Boltzmann equation in r2SCAN, with Sr's mass set to 40 run on monoclinic O22Si4Sr4Ti5 in C2/m, monoclinic, temperature: 300, mass of: Sr, mass: 40.0 finished: Tr(κ_ph)/3 at room temperature from the phonon Boltzmann equation at the r2SCAN level, with one atomic species assigned a different mass = 4.77 W/(m·K), phonon thermal conductivity κ_ph in the highest-κ direction at room temperature, from the Boltzmann equation with r2SCAN and a modified mass for one element = 6.39 W/(m·K), minimum over directions of the lattice thermal conductivity κ_l at room temperature from r2SCAN Boltzmann transport with mass substitution on one element = 3.59 W/(m·K), ratio of maximum to minimum directional lattice thermal conductivity at room temperature from the Boltzmann transport equation with r2SCAN and an altered atomic mass for one element = 1.78, r2SCAN BTE isotope-pure κ_ph at room temperature, averaged over directions, with one element assigned a different mass = 4.78 W/(m·K), mean fractional linewidth ⟨Γ/ω⟩ at room temperature from the phonon BTE (r2SCAN, one element assigned a different mass) = 2.27 %
Boltzmann equation in r2SCAN, with Ga's mass set to 26 run on orthorhombic Ga2MgN4Si in Pmn21, orthorhombic, temperature: 300, grain: 20, mass of: Ga, mass: 26.0 finished: Tr(κ_ph)/3 at room temperature from the phonon Boltzmann equation at the r2SCAN level, with one atomic species assigned a different mass = 99.76 W/(m·K), phonon thermal conductivity κ_ph in the highest-κ direction at room temperature, from the Boltzmann equation with r2SCAN and a modified mass for one element = 104.68 W/(m·K), minimum over directions of the lattice thermal conductivity κ_l at room temperature from r2SCAN Boltzmann transport with mass substitution on one element = 97.05 W/(m·K), ratio of maximum to minimum directional lattice thermal conductivity at room temperature from the Boltzmann transport equation with r2SCAN and an altered atomic mass for one element = 1.08, r2SCAN BTE isotope-pure κ_ph at room temperature, averaged over directions, with one element assigned a different mass = 104.77 W/(m·K), mean fractional linewidth ⟨Γ/ω⟩ at room temperature from the phonon BTE (r2SCAN, one element assigned a different mass) = 0.32 %
Boltzmann equation in r2SCAN, with Cd's mass set to 24.3 run on chalcopyrite CdSiAs2 in I-42d, temperature: 300, mass of: Cd, mass: 24.3 finished: Tr(κ_ph)/3 at room temperature from the phonon Boltzmann equation at the r2SCAN level, with one atomic species assigned a different mass = 16.71 W/(m·K), phonon thermal conductivity κ_ph in the highest-κ direction at room temperature, from the Boltzmann equation with r2SCAN and a modified mass for one element = 17.44 W/(m·K), minimum over directions of the lattice thermal conductivity κ_l at room temperature from r2SCAN Boltzmann transport with mass substitution on one element = 15.23 W/(m·K), ratio of maximum to minimum directional lattice thermal conductivity at room temperature from the Boltzmann transport equation with r2SCAN and an altered atomic mass for one element = 1.15, r2SCAN BTE isotope-pure κ_ph at room temperature, averaged over directions, with one element assigned a different mass = 16.80 W/(m·K), mean fractional linewidth ⟨Γ/ω⟩ at room temperature from the phonon BTE (r2SCAN, one element assigned a different mass) = 0.67 %
Boltzmann equation in r2SCAN, with Ta's mass set to 92.9 run on corundum-type Mg4O9Ta2 in P-3c1, trigonal, temperature: 300, mass of: Ta, mass: 92.9 finished: Tr(κ_ph)/3 at room temperature from the phonon Boltzmann equation at the r2SCAN level, with one atomic species assigned a different mass = 8.73 W/(m·K), phonon thermal conductivity κ_ph in the highest-κ direction at room temperature, from the Boltzmann equation with r2SCAN and a modified mass for one element = 9.22 W/(m·K), minimum over directions of the lattice thermal conductivity κ_l at room temperature from r2SCAN Boltzmann transport with mass substitution on one element = 8.48 W/(m·K), ratio of maximum to minimum directional lattice thermal conductivity at room temperature from the Boltzmann transport equation with r2SCAN and an altered atomic mass for one element = 1.09, r2SCAN BTE isotope-pure κ_ph at room temperature, averaged over directions, with one element assigned a different mass = 8.82 W/(m·K), mean fractional linewidth ⟨Γ/ω⟩ at room temperature from the phonon BTE (r2SCAN, one element assigned a different mass) = 1.53 %
Boltzmann equation in r2SCAN, with Sc's mass set to 167.3 run on hexagonal O2RbSc in P63/mmc, hexagonal, temperature: 300, mass of: Sc, mass: 167.3 finished: Tr(κ_ph)/3 at room temperature from the phonon Boltzmann equation at the r2SCAN level, with one atomic species assigned a different mass = 9.44 W/(m·K), phonon thermal conductivity κ_ph in the highest-κ direction at room temperature, from the Boltzmann equation with r2SCAN and a modified mass for one element = 11.18 W/(m·K), minimum over directions of the lattice thermal conductivity κ_l at room temperature from r2SCAN Boltzmann transport with mass substitution on one element = 5.97 W/(m·K), ratio of maximum to minimum directional lattice thermal conductivity at room temperature from the Boltzmann transport equation with r2SCAN and an altered atomic mass for one element = 1.87, r2SCAN BTE isotope-pure κ_ph at room temperature, averaged over directions, with one element assigned a different mass = 9.53 W/(m·K), mean fractional linewidth ⟨Γ/ω⟩ at room temperature from the phonon BTE (r2SCAN, one element assigned a different mass) = 2.20 %
Boltzmann equation in r2SCAN+rVV10, with Hg's mass set to 112.4 run on orthorhombic HgMg2Te3 in Imm2, orthorhombic, temperature: 300, mass of: Hg, mass: 112.4 finished: Tr(κ_ph)/3 at room temperature from the phonon Boltzmann equation at the r2SCAN level, with one atomic species assigned a different mass = 2.20 W/(m·K), phonon thermal conductivity κ_ph in the highest-κ direction at room temperature, from the Boltzmann equation with r2SCAN and a modified mass for one element = 2.68 W/(m·K), minimum over directions of the lattice thermal conductivity κ_l at room temperature from r2SCAN Boltzmann transport with mass substitution on one element = 1.94 W/(m·K), ratio of maximum to minimum directional lattice thermal conductivity at room temperature from the Boltzmann transport equation with r2SCAN and an altered atomic mass for one element = 1.38, r2SCAN BTE isotope-pure κ_ph at room temperature, averaged over directions, with one element assigned a different mass = 2.22 W/(m·K), mean fractional linewidth ⟨Γ/ω⟩ at room temperature from the phonon BTE (r2SCAN, one element assigned a different mass) = 2.68 %
Boltzmann equation in r2SCAN+rVV10, with Zn's mass set to 112.4 run on MgZnTeSe in R3m, temperature: 300, mass of: Zn, mass: 112.4 finished: Tr(κ_ph)/3 at room temperature from the phonon Boltzmann equation at the r2SCAN level, with one atomic species assigned a different mass = 11.12 W/(m·K), phonon thermal conductivity κ_ph in the highest-κ direction at room temperature, from the Boltzmann equation with r2SCAN and a modified mass for one element = 12.13 W/(m·K), minimum over directions of the lattice thermal conductivity κ_l at room temperature from r2SCAN Boltzmann transport with mass substitution on one element = 9.12 W/(m·K), ratio of maximum to minimum directional lattice thermal conductivity at room temperature from the Boltzmann transport equation with r2SCAN and an altered atomic mass for one element = 1.33, r2SCAN BTE isotope-pure κ_ph at room temperature, averaged over directions, with one element assigned a different mass = 11.76 W/(m·K), mean fractional linewidth ⟨Γ/ω⟩ at room temperature from the phonon BTE (r2SCAN, one element assigned a different mass) = 0.87 %
Boltzmann equation in r2SCAN, with Te's mass set to 32 run on rhombohedral AsInTeZn in R3m, rhombohedral, temperature: 300, mass of: Te, mass: 32.0 finished: Tr(κ_ph)/3 at room temperature from the phonon Boltzmann equation at the r2SCAN level, with one atomic species assigned a different mass = 16.62 W/(m·K), phonon thermal conductivity κ_ph in the highest-κ direction at room temperature, from the Boltzmann equation with r2SCAN and a modified mass for one element = 17.28 W/(m·K), minimum over directions of the lattice thermal conductivity κ_l at room temperature from r2SCAN Boltzmann transport with mass substitution on one element = 15.30 W/(m·K), ratio of maximum to minimum directional lattice thermal conductivity at room temperature from the Boltzmann transport equation with r2SCAN and an altered atomic mass for one element = 1.13, r2SCAN BTE isotope-pure κ_ph at room temperature, averaged over directions, with one element assigned a different mass = 16.87 W/(m·K), mean fractional linewidth ⟨Γ/ω⟩ at room temperature from the phonon BTE (r2SCAN, one element assigned a different mass) = 1.27 %
Boltzmann equation in r2SCAN+rVV10, with Cu's mass set to 107.9 run on kesterite Cu2SiTe4Zn, temperature: 300, mass of: Cu, mass: 107.9 finished: Tr(κ_ph)/3 at room temperature from the phonon Boltzmann equation at the r2SCAN level, with one atomic species assigned a different mass = 5.76 W/(m·K), phonon thermal conductivity κ_ph in the highest-κ direction at room temperature, from the Boltzmann equation with r2SCAN and a modified mass for one element = 5.78 W/(m·K), minimum over directions of the lattice thermal conductivity κ_l at room temperature from r2SCAN Boltzmann transport with mass substitution on one element = 5.74 W/(m·K), ratio of maximum to minimum directional lattice thermal conductivity at room temperature from the Boltzmann transport equation with r2SCAN and an altered atomic mass for one element = 1.01, r2SCAN BTE isotope-pure κ_ph at room temperature, averaged over directions, with one element assigned a different mass = 5.84 W/(m·K), mean fractional linewidth ⟨Γ/ω⟩ at room temperature from the phonon BTE (r2SCAN, one element assigned a different mass) = 1.41 %
Boltzmann equation in r2SCAN+rVV10, with Se's mass set to 127.6 run on monoclinic Cu2In2SSe3 in C2, monoclinic, temperature: 300, mass of: Se, mass: 127.6 finished: Tr(κ_ph)/3 at room temperature from the phonon Boltzmann equation at the r2SCAN level, with one atomic species assigned a different mass = 5.54 W/(m·K), phonon thermal conductivity κ_ph in the highest-κ direction at room temperature, from the Boltzmann equation with r2SCAN and a modified mass for one element = 5.68 W/(m·K), minimum over directions of the lattice thermal conductivity κ_l at room temperature from r2SCAN Boltzmann transport with mass substitution on one element = 5.37 W/(m·K), ratio of maximum to minimum directional lattice thermal conductivity at room temperature from the Boltzmann transport equation with r2SCAN and an altered atomic mass for one element = 1.06, r2SCAN BTE isotope-pure κ_ph at room temperature, averaged over directions, with one element assigned a different mass = 5.61 W/(m·K), mean fractional linewidth ⟨Γ/ω⟩ at room temperature from the phonon BTE (r2SCAN, one element assigned a different mass) = 2.05 %
Boltzmann equation in r2SCAN+rVV10, with Sb's mass set to 74.9 run on rhombohedral CdGa4SSb4 in R3m, rhombohedral, temperature: 300, mass of: Sb, mass: 74.9 finished: Tr(κ_ph)/3 at room temperature from the phonon Boltzmann equation at the r2SCAN level, with one atomic species assigned a different mass = 11.56 W/(m·K), phonon thermal conductivity κ_ph in the highest-κ direction at room temperature, from the Boltzmann equation with r2SCAN and a modified mass for one element = 13.45 W/(m·K), minimum over directions of the lattice thermal conductivity κ_l at room temperature from r2SCAN Boltzmann transport with mass substitution on one element = 7.77 W/(m·K), ratio of maximum to minimum directional lattice thermal conductivity at room temperature from the Boltzmann transport equation with r2SCAN and an altered atomic mass for one element = 1.73, r2SCAN BTE isotope-pure κ_ph at room temperature, averaged over directions, with one element assigned a different mass = 11.78 W/(m·K), mean fractional linewidth ⟨Γ/ω⟩ at room temperature from the phonon BTE (r2SCAN, one element assigned a different mass) = 1.01 %
Boltzmann equation in r2SCAN, with Ag's mass set to 300 run on Ag2CrO2 in P-3m1, temperature: 300, mass of: Ag, mass: 300.0 (remark: without scattering by electrons or spins; metallic, and in good metals electrons carry most of the heat; the lattice part leaves out scattering by electrons, so may be too high) finished: Tr(κ_ph)/3 at room temperature from the phonon Boltzmann equation at the r2SCAN level, with one atomic species assigned a different mass = 15.05 W/(m·K), phonon thermal conductivity κ_ph in the highest-κ direction at room temperature, from the Boltzmann equation with r2SCAN and a modified mass for one element = 21.54 W/(m·K), minimum over directions of the lattice thermal conductivity κ_l at room temperature from r2SCAN Boltzmann transport with mass substitution on one element = 2.06 W/(m·K), ratio of maximum to minimum directional lattice thermal conductivity at room temperature from the Boltzmann transport equation with r2SCAN and an altered atomic mass for one element = 10.44, r2SCAN BTE isotope-pure κ_ph at room temperature, averaged over directions, with one element assigned a different mass = 15.29 W/(m·K), r2SCAN phonon thermal conductivity in the a direction at room temperature from Boltzmann transport theory with one element's mass artificially altered = 21.54 W/(m·K)
Boltzmann equation in r2SCAN, with Y's mass set to 45 run on La3YO6 in Ia-3, temperature: 300, grain: 20, mass of: Y, mass: 45.0 finished: Tr(κ_ph)/3 at room temperature from the phonon Boltzmann equation at the r2SCAN level, with one atomic species assigned a different mass = 6.19 W/(m·K), phonon thermal conductivity κ_ph in the highest-κ direction at room temperature, from the Boltzmann equation with r2SCAN and a modified mass for one element = 6.19 W/(m·K), minimum over directions of the lattice thermal conductivity κ_l at room temperature from r2SCAN Boltzmann transport with mass substitution on one element = 6.19 W/(m·K), ratio of maximum to minimum directional lattice thermal conductivity at room temperature from the Boltzmann transport equation with r2SCAN and an altered atomic mass for one element = 1.00, r2SCAN BTE isotope-pure κ_ph at room temperature, averaged over directions, with one element assigned a different mass = 6.19 W/(m·K), mean fractional linewidth ⟨Γ/ω⟩ at room temperature from the phonon BTE (r2SCAN, one element assigned a different mass) = 2.07 %
Boltzmann equation in r2SCAN, with H's mass set to 16 run on trigonal Ba2H6Mg in P-3m1, trigonal, temperature: 300, mass of: H, mass: 16.0 finished: Tr(κ_ph)/3 at room temperature from the phonon Boltzmann equation at the r2SCAN level, with one atomic species assigned a different mass = 2.24 W/(m·K), phonon thermal conductivity κ_ph in the highest-κ direction at room temperature, from the Boltzmann equation with r2SCAN and a modified mass for one element = 2.55 W/(m·K), minimum over directions of the lattice thermal conductivity κ_l at room temperature from r2SCAN Boltzmann transport with mass substitution on one element = 2.09 W/(m·K), ratio of maximum to minimum directional lattice thermal conductivity at room temperature from the Boltzmann transport equation with r2SCAN and an altered atomic mass for one element = 1.22, r2SCAN BTE isotope-pure κ_ph at room temperature, averaged over directions, with one element assigned a different mass = 2.25 W/(m·K), mean fractional linewidth ⟨Γ/ω⟩ at room temperature from the phonon BTE (r2SCAN, one element assigned a different mass) = 3.19 %
Boltzmann equation in r2SCAN, with Mg's mass set to 112.4 run on MgSnP2 in I-42d, temperature: 300, mass of: Mg, mass: 112.4 finished: Tr(κ_ph)/3 at room temperature from the phonon Boltzmann equation at the r2SCAN level, with one atomic species assigned a different mass = 25.24 W/(m·K), phonon thermal conductivity κ_ph in the highest-κ direction at room temperature, from the Boltzmann equation with r2SCAN and a modified mass for one element = 26.67 W/(m·K), minimum over directions of the lattice thermal conductivity κ_l at room temperature from r2SCAN Boltzmann transport with mass substitution on one element = 24.52 W/(m·K), ratio of maximum to minimum directional lattice thermal conductivity at room temperature from the Boltzmann transport equation with r2SCAN and an altered atomic mass for one element = 1.09, r2SCAN BTE isotope-pure κ_ph at room temperature, averaged over directions, with one element assigned a different mass = 28.11 W/(m·K), mean fractional linewidth ⟨Γ/ω⟩ at room temperature from the phonon BTE (r2SCAN, one element assigned a different mass) = 0.38 %
Boltzmann equation in r2SCAN+rVV10, with Hg's mass set to 112.4 run on tetragonal Ag2GeHgTe4 in I-4, tetragonal, temperature: 300, grain: 20, mass of: Hg, mass: 112.4 finished: Tr(κ_ph)/3 at room temperature from the phonon Boltzmann equation at the r2SCAN level, with one atomic species assigned a different mass = 0.50 W/(m·K), phonon thermal conductivity κ_ph in the highest-κ direction at room temperature, from the Boltzmann equation with r2SCAN and a modified mass for one element = 0.53 W/(m·K), minimum over directions of the lattice thermal conductivity κ_l at room temperature from r2SCAN Boltzmann transport with mass substitution on one element = 0.43 W/(m·K), ratio of maximum to minimum directional lattice thermal conductivity at room temperature from the Boltzmann transport equation with r2SCAN and an altered atomic mass for one element = 1.25, r2SCAN BTE isotope-pure κ_ph at room temperature, averaged over directions, with one element assigned a different mass = 0.50 W/(m·K), mean fractional linewidth ⟨Γ/ω⟩ at room temperature from the phonon BTE (r2SCAN, one element assigned a different mass) = 7.67 %
Boltzmann equation in r2SCAN, with Cu's mass set to 225.8 run on sulvanite-type copper tantalum sulfide in P-43m, cubic, temperature: 300, mass of: Cu, mass: 225.8 finished: Tr(κ_ph)/3 at room temperature from the phonon Boltzmann equation at the r2SCAN level, with one atomic species assigned a different mass = 2.85 W/(m·K), phonon thermal conductivity κ_ph in the highest-κ direction at room temperature, from the Boltzmann equation with r2SCAN and a modified mass for one element = 2.85 W/(m·K), minimum over directions of the lattice thermal conductivity κ_l at room temperature from r2SCAN Boltzmann transport with mass substitution on one element = 2.85 W/(m·K), ratio of maximum to minimum directional lattice thermal conductivity at room temperature from the Boltzmann transport equation with r2SCAN and an altered atomic mass for one element = 1.00, r2SCAN BTE isotope-pure κ_ph at room temperature, averaged over directions, with one element assigned a different mass = 2.87 W/(m·K), mean fractional linewidth ⟨Γ/ω⟩ at room temperature from the phonon BTE (r2SCAN, one element assigned a different mass) = 4.36 %
Boltzmann equation in r2SCAN, with Zn's mass set to 24.3 run on LN-type zinc tin trioxide, temperature: 300, mass of: Zn, mass: 24.3 finished: Tr(κ_ph)/3 at room temperature from the phonon Boltzmann equation at the r2SCAN level, with one atomic species assigned a different mass = 9.62 W/(m·K), phonon thermal conductivity κ_ph in the highest-κ direction at room temperature, from the Boltzmann equation with r2SCAN and a modified mass for one element = 10.41 W/(m·K), minimum over directions of the lattice thermal conductivity κ_l at room temperature from r2SCAN Boltzmann transport with mass substitution on one element = 9.22 W/(m·K), ratio of maximum to minimum directional lattice thermal conductivity at room temperature from the Boltzmann transport equation with r2SCAN and an altered atomic mass for one element = 1.13, r2SCAN BTE isotope-pure κ_ph at room temperature, averaged over directions, with one element assigned a different mass = 9.73 W/(m·K), mean fractional linewidth ⟨Γ/ω⟩ at room temperature from the phonon BTE (r2SCAN, one element assigned a different mass) = 1.90 %
Boltzmann equation in r2SCAN, with N's mass set to 4 run on wurtsalt N2ZnZr, temperature: 300, grain: 20, mass of: N, mass: 4.0 finished: Tr(κ_ph)/3 at room temperature from the phonon Boltzmann equation at the r2SCAN level, with one atomic species assigned a different mass = 9.92 W/(m·K), phonon thermal conductivity κ_ph in the highest-κ direction at room temperature, from the Boltzmann equation with r2SCAN and a modified mass for one element = 10.50 W/(m·K), minimum over directions of the lattice thermal conductivity κ_l at room temperature from r2SCAN Boltzmann transport with mass substitution on one element = 8.77 W/(m·K), ratio of maximum to minimum directional lattice thermal conductivity at room temperature from the Boltzmann transport equation with r2SCAN and an altered atomic mass for one element = 1.20, r2SCAN BTE isotope-pure κ_ph at room temperature, averaged over directions, with one element assigned a different mass = 10.33 W/(m·K), mean fractional linewidth ⟨Γ/ω⟩ at room temperature from the phonon BTE (r2SCAN, one element assigned a different mass) = 2.40 %
Boltzmann equation in r2SCAN, with Te's mass set to 16 run on tetragonal BiGdTe in P4/nmm, tetragonal, temperature: 300, grain: 50, mass of: Te, mass: 16.0 (remark: without scattering by electrons or spins; metallic, and in good metals electrons carry most of the heat; the lattice part leaves out scattering by electrons, so may be too high) finished: Tr(κ_ph)/3 at room temperature from the phonon Boltzmann equation at the r2SCAN level, with one atomic species assigned a different mass = 4.38 W/(m·K), phonon thermal conductivity κ_ph in the highest-κ direction at room temperature, from the Boltzmann equation with r2SCAN and a modified mass for one element = 5.85 W/(m·K), minimum over directions of the lattice thermal conductivity κ_l at room temperature from r2SCAN Boltzmann transport with mass substitution on one element = 1.44 W/(m·K), ratio of maximum to minimum directional lattice thermal conductivity at room temperature from the Boltzmann transport equation with r2SCAN and an altered atomic mass for one element = 4.07, r2SCAN BTE isotope-pure κ_ph at room temperature, averaged over directions, with one element assigned a different mass = 4.42 W/(m·K), r2SCAN phonon thermal conductivity in the a direction at room temperature from Boltzmann transport theory with one element's mass artificially altered = 5.85 W/(m·K)
Boltzmann equation in r2SCAN, with Cd's mass set to 24.3 run on cadmium germanium diphosphide chalcopyrite, temperature: 300, mass of: Cd, mass: 24.3 finished: Tr(κ_ph)/3 at room temperature from the phonon Boltzmann equation at the r2SCAN level, with one atomic species assigned a different mass = 23.55 W/(m·K), phonon thermal conductivity κ_ph in the highest-κ direction at room temperature, from the Boltzmann equation with r2SCAN and a modified mass for one element = 25.27 W/(m·K), minimum over directions of the lattice thermal conductivity κ_l at room temperature from r2SCAN Boltzmann transport with mass substitution on one element = 22.69 W/(m·K), ratio of maximum to minimum directional lattice thermal conductivity at room temperature from the Boltzmann transport equation with r2SCAN and an altered atomic mass for one element = 1.11, r2SCAN BTE isotope-pure κ_ph at room temperature, averaged over directions, with one element assigned a different mass = 24.56 W/(m·K), mean fractional linewidth ⟨Γ/ω⟩ at room temperature from the phonon BTE (r2SCAN, one element assigned a different mass) = 1.08 %
Boltzmann equation in r2SCAN, with Se's mass set to 32.1 run on Zn5SeS4 in I-4m2, temperature: 300, mass of: Se, mass: 32.1 finished: Tr(κ_ph)/3 at room temperature from the phonon Boltzmann equation at the r2SCAN level, with one atomic species assigned a different mass = 27.75 W/(m·K), phonon thermal conductivity κ_ph in the highest-κ direction at room temperature, from the Boltzmann equation with r2SCAN and a modified mass for one element = 29.49 W/(m·K), minimum over directions of the lattice thermal conductivity κ_l at room temperature from r2SCAN Boltzmann transport with mass substitution on one element = 24.29 W/(m·K), ratio of maximum to minimum directional lattice thermal conductivity at room temperature from the Boltzmann transport equation with r2SCAN and an altered atomic mass for one element = 1.21, r2SCAN BTE isotope-pure κ_ph at room temperature, averaged over directions, with one element assigned a different mass = 30.25 W/(m·K), mean fractional linewidth ⟨Γ/ω⟩ at room temperature from the phonon BTE (r2SCAN, one element assigned a different mass) = 1.78 %
Boltzmann equation in r2SCAN+rVV10, with Be's mass set to 112.4 run on orthorhombic Be2MgTe3 in Cmc21, orthorhombic, temperature: 300, mass of: Be, mass: 112.4 finished: Tr(κ_ph)/3 at room temperature from the phonon Boltzmann equation at the r2SCAN level, with one atomic species assigned a different mass = 9.31 W/(m·K), phonon thermal conductivity κ_ph in the highest-κ direction at room temperature, from the Boltzmann equation with r2SCAN and a modified mass for one element = 9.98 W/(m·K), minimum over directions of the lattice thermal conductivity κ_l at room temperature from r2SCAN Boltzmann transport with mass substitution on one element = 8.60 W/(m·K), ratio of maximum to minimum directional lattice thermal conductivity at room temperature from the Boltzmann transport equation with r2SCAN and an altered atomic mass for one element = 1.16, r2SCAN BTE isotope-pure κ_ph at room temperature, averaged over directions, with one element assigned a different mass = 9.52 W/(m·K), mean fractional linewidth ⟨Γ/ω⟩ at room temperature from the phonon BTE (r2SCAN, one element assigned a different mass) = 0.60 %
Boltzmann equation in r2SCAN, with Si's mass set to 72.6 run on orthorhombic N4SiSnZn2 in Pmn21, orthorhombic, temperature: 300, mass of: Si, mass: 72.6 finished: Tr(κ_ph)/3 at room temperature from the phonon Boltzmann equation at the r2SCAN level, with one atomic species assigned a different mass = 41.02 W/(m·K), phonon thermal conductivity κ_ph in the highest-κ direction at room temperature, from the Boltzmann equation with r2SCAN and a modified mass for one element = 45.12 W/(m·K), minimum over directions of the lattice thermal conductivity κ_l at room temperature from r2SCAN Boltzmann transport with mass substitution on one element = 35.44 W/(m·K), ratio of maximum to minimum directional lattice thermal conductivity at room temperature from the Boltzmann transport equation with r2SCAN and an altered atomic mass for one element = 1.27, r2SCAN BTE isotope-pure κ_ph at room temperature, averaged over directions, with one element assigned a different mass = 43.45 W/(m·K), mean fractional linewidth ⟨Γ/ω⟩ at room temperature from the phonon BTE (r2SCAN, one element assigned a different mass) = 0.70 %
Boltzmann equation in r2SCAN, with In's mass set to 29 run on cubic In2Mn2O7 in Fd-3m, cubic, temperature: 300, mass of: In, mass: 29.0 (remark: without scattering by spins) finished: Tr(κ_ph)/3 at room temperature from the phonon Boltzmann equation at the r2SCAN level, with one atomic species assigned a different mass = 4.80 W/(m·K), phonon thermal conductivity κ_ph in the highest-κ direction at room temperature, from the Boltzmann equation with r2SCAN and a modified mass for one element = 4.80 W/(m·K), minimum over directions of the lattice thermal conductivity κ_l at room temperature from r2SCAN Boltzmann transport with mass substitution on one element = 4.80 W/(m·K), ratio of maximum to minimum directional lattice thermal conductivity at room temperature from the Boltzmann transport equation with r2SCAN and an altered atomic mass for one element = 1.00, r2SCAN BTE isotope-pure κ_ph at room temperature, averaged over directions, with one element assigned a different mass = 4.80 W/(m·K), r2SCAN phonon thermal conductivity in the a direction at room temperature from Boltzmann transport theory with one element's mass artificially altered = 4.80 W/(m·K)
Boltzmann equation in r2SCAN, with Li's mass set to 1 run on tetragonal CdLi2MgP2 in I-42d, tetragonal, temperature: 300, mass of: Li, mass: 1.0 finished: Tr(κ_ph)/3 at room temperature from the phonon Boltzmann equation at the r2SCAN level, with one atomic species assigned a different mass = 5.43 W/(m·K), phonon thermal conductivity κ_ph in the highest-κ direction at room temperature, from the Boltzmann equation with r2SCAN and a modified mass for one element = 5.47 W/(m·K), minimum over directions of the lattice thermal conductivity κ_l at room temperature from r2SCAN Boltzmann transport with mass substitution on one element = 5.35 W/(m·K), ratio of maximum to minimum directional lattice thermal conductivity at room temperature from the Boltzmann transport equation with r2SCAN and an altered atomic mass for one element = 1.02, r2SCAN BTE isotope-pure κ_ph at room temperature, averaged over directions, with one element assigned a different mass = 5.52 W/(m·K), mean fractional linewidth ⟨Γ/ω⟩ at room temperature from the phonon BTE (r2SCAN, one element assigned a different mass) = 1.93 %
Boltzmann equation in r2SCAN, with Hg's mass set to 65.4 run on tetragonal Hg2Se4Si in I-42m, tetragonal, temperature: 300, mass of: Hg, mass: 65.4 finished: Tr(κ_ph)/3 at room temperature from the phonon Boltzmann equation at the r2SCAN level, with one atomic species assigned a different mass = 1.06 W/(m·K), phonon thermal conductivity κ_ph in the highest-κ direction at room temperature, from the Boltzmann equation with r2SCAN and a modified mass for one element = 1.24 W/(m·K), minimum over directions of the lattice thermal conductivity κ_l at room temperature from r2SCAN Boltzmann transport with mass substitution on one element = 0.97 W/(m·K), ratio of maximum to minimum directional lattice thermal conductivity at room temperature from the Boltzmann transport equation with r2SCAN and an altered atomic mass for one element = 1.28, r2SCAN BTE isotope-pure κ_ph at room temperature, averaged over directions, with one element assigned a different mass = 1.07 W/(m·K), mean fractional linewidth ⟨Γ/ω⟩ at room temperature from the phonon BTE (r2SCAN, one element assigned a different mass) = 5.70 %
Boltzmann equation in r2SCAN+rVV10, with Zn's mass set to 112.4 run on tetragonal CuGaTe4Zn2 in I-42m, tetragonal, temperature: 300, mass of: Zn, mass: 112.4 finished: Tr(κ_ph)/3 at room temperature from the phonon Boltzmann equation at the r2SCAN level, with one atomic species assigned a different mass = 9.82 W/(m·K), phonon thermal conductivity κ_ph in the highest-κ direction at room temperature, from the Boltzmann equation with r2SCAN and a modified mass for one element = 10.03 W/(m·K), minimum over directions of the lattice thermal conductivity κ_l at room temperature from r2SCAN Boltzmann transport with mass substitution on one element = 9.39 W/(m·K), ratio of maximum to minimum directional lattice thermal conductivity at room temperature from the Boltzmann transport equation with r2SCAN and an altered atomic mass for one element = 1.07, r2SCAN BTE isotope-pure κ_ph at room temperature, averaged over directions, with one element assigned a different mass = 10.08 W/(m·K), mean fractional linewidth ⟨Γ/ω⟩ at room temperature from the phonon BTE (r2SCAN, one element assigned a different mass) = 1.17 %
Boltzmann equation in r2SCAN+rVV10, with Ga's mass set to 27 run on tetragonal magnesium gallium sulfide in I-4, tetragonal, temperature: 300, mass of: Ga, mass: 27.0 finished: Tr(κ_ph)/3 at room temperature from the phonon Boltzmann equation at the r2SCAN level, with one atomic species assigned a different mass = 12.12 W/(m·K), phonon thermal conductivity κ_ph in the highest-κ direction at room temperature, from the Boltzmann equation with r2SCAN and a modified mass for one element = 14.99 W/(m·K), minimum over directions of the lattice thermal conductivity κ_l at room temperature from r2SCAN Boltzmann transport with mass substitution on one element = 10.69 W/(m·K), ratio of maximum to minimum directional lattice thermal conductivity at room temperature from the Boltzmann transport equation with r2SCAN and an altered atomic mass for one element = 1.40, r2SCAN BTE isotope-pure κ_ph at room temperature, averaged over directions, with one element assigned a different mass = 12.31 W/(m·K), mean fractional linewidth ⟨Γ/ω⟩ at room temperature from the phonon BTE (r2SCAN, one element assigned a different mass) = 0.80 %
Boltzmann equation in r2SCAN, with Hg's mass set to 112.4 run on HgCd4S5 in I-4m2, temperature: 300, mass of: Hg, mass: 112.4 finished: Tr(κ_ph)/3 at room temperature from the phonon Boltzmann equation at the r2SCAN level, with one atomic species assigned a different mass = 3.10 W/(m·K), phonon thermal conductivity κ_ph in the highest-κ direction at room temperature, from the Boltzmann equation with r2SCAN and a modified mass for one element = 3.40 W/(m·K), minimum over directions of the lattice thermal conductivity κ_l at room temperature from r2SCAN Boltzmann transport with mass substitution on one element = 2.49 W/(m·K), ratio of maximum to minimum directional lattice thermal conductivity at room temperature from the Boltzmann transport equation with r2SCAN and an altered atomic mass for one element = 1.37, r2SCAN BTE isotope-pure κ_ph at room temperature, averaged over directions, with one element assigned a different mass = 3.16 W/(m·K), mean fractional linewidth ⟨Γ/ω⟩ at room temperature from the phonon BTE (r2SCAN, one element assigned a different mass) = 2.06 %
Boltzmann equation in r2SCAN+rVV10, with Sb's mass set to 74.9 run on cubic ordered InSb0.25As0.75 in P-43m, cubic, temperature: 300, mass of: Sb, mass: 74.9 (remark: without scattering by electrons) finished: Tr(κ_ph)/3 at room temperature from the phonon Boltzmann equation at the r2SCAN level, with one atomic species assigned a different mass = 17.38 W/(m·K), phonon thermal conductivity κ_ph in the highest-κ direction at room temperature, from the Boltzmann equation with r2SCAN and a modified mass for one element = 17.38 W/(m·K), minimum over directions of the lattice thermal conductivity κ_l at room temperature from r2SCAN Boltzmann transport with mass substitution on one element = 17.38 W/(m·K), ratio of maximum to minimum directional lattice thermal conductivity at room temperature from the Boltzmann transport equation with r2SCAN and an altered atomic mass for one element = 1.00, r2SCAN BTE isotope-pure κ_ph at room temperature, averaged over directions, with one element assigned a different mass = 17.42 W/(m·K), r2SCAN phonon thermal conductivity in the a direction at room temperature from Boltzmann transport theory with one element's mass artificially altered = 17.38 W/(m·K)
Boltzmann equation in r2SCAN+rVV10, with Cd's mass set to 200.6 run on orthorhombic Cd2MgSSe2 in Cmc21, orthorhombic, temperature: 300, mass of: Cd, mass: 200.6 finished: Tr(κ_ph)/3 at room temperature from the phonon Boltzmann equation at the r2SCAN level, with one atomic species assigned a different mass = 3.49 W/(m·K), phonon thermal conductivity κ_ph in the highest-κ direction at room temperature, from the Boltzmann equation with r2SCAN and a modified mass for one element = 3.82 W/(m·K), minimum over directions of the lattice thermal conductivity κ_l at room temperature from r2SCAN Boltzmann transport with mass substitution on one element = 3.25 W/(m·K), ratio of maximum to minimum directional lattice thermal conductivity at room temperature from the Boltzmann transport equation with r2SCAN and an altered atomic mass for one element = 1.17, r2SCAN BTE isotope-pure κ_ph at room temperature, averaged over directions, with one element assigned a different mass = 3.56 W/(m·K), mean fractional linewidth ⟨Γ/ω⟩ at room temperature from the phonon BTE (r2SCAN, one element assigned a different mass) = 1.80 %